r²SCAN gives BaCdSb (space group Cmc21) a net magnetization of 0.00 μB per atom. r²SCAN gives Li2BaAg (space group #129) a net magnetization of 0.00 μB per atom. PBE predicts that Gd6Mg2Zn (space group #139) has a net magnetization of 5.05 μB per atom. r2SCAN+rVV10 gives Rb2K7Cl11 (space group P2/m) a net magnetization of 0.00 μB per atom. r2SCAN+U predicts that CoMnFeO4 (space group #15) has a net magnetization of 0.29 μB per atom. r²SCAN gives TlTaF6 (space group R-3m) a net magnetization of 0.00 μB per atom. r2SCAN+rVV10 gives Mn2PtAl2 (space group #12) a net magnetization of 0.00 μB per atom. r²SCAN predicts that ZrTiAl (space group P63/mmc) has a net magnetization of 0.00 μB per atom. r²SCAN predicts that Ta6Ni8Be15 (space group #225) has a net magnetization of 0.00 μB per atom. r2SCAN+D4 gives AuPTe (space group #19) a net magnetization of 0.00 μB per atom. r2SCAN+rVV10 predicts that PbTa2O5F2 (space group #42) has a net magnetization of 0.00 μB per atom. r2SCAN+U predicts that V3O4 (space group #141) has a net magnetization of 0.00 μB per atom. r2SCAN+rVV10 gives Cs2CuVS4 (space group #15) a net magnetization of 0.00 μB per atom. r²SCAN gives VFeCoBe (space group P42/mmc) (remark: the magnetic order is undecided) a net magnetization of 0.00 μB per atom. r2SCAN+rVV10 gives FrCs2AgAt4 (space group #119) a net magnetization of 0.00 μB per atom. PBE gives Ni8Bi8SI (space group #75) a net magnetization of 0.00 μB per atom. r2SCAN+rVV10 gives KCu3S2 (space group #164) a net magnetization of 0.00 μB per atom. r2SCAN+rVV10 predicts that La2Mn2O3Se2 (space group #139) has a net magnetization of 0.00 μB per atom. r2SCAN+rVV10 predicts that K2HgPb4 (space group #121) has a net magnetization of 0.00 μB per atom. r2SCAN+U gives Li2Mn3SbO8 (space group #12) a net magnetization of 0.29 μB per atom. r2SCAN+D4 gives GeAsS (space group #164) a net magnetization of 0.00 μB per atom. r²SCAN predicts that KCu3O2(AsO4)2 (space group #12) has a net magnetization of 0.12 μB per atom. r2SCAN+rVV10 gives Y2MgH8 (space group #139) a net magnetization of 0.00 μB per atom. PBE predicts that ScVSi (space group Pnma) has a net magnetization of 0.00 μB per atom.